Calculations on the (11$\bar{2}$0) face of potassium hexafluoroarsenate(V) (KAsF$_6$) in R$\bar{3}$m (thickness t = 15.0 Å) with HSE06 yield an average nearest-neighbor distance ⟨d$_{NN}$⟩ of 1.879 Å, a film thickness (nucleus to nucleus) of 13.85 Å and a shortest interatomic distance of 1.720 Å.